We ran DFT-HSE06 on NH4NaS in R-3m and found that its calculated band-gap energy is 4.12 eV.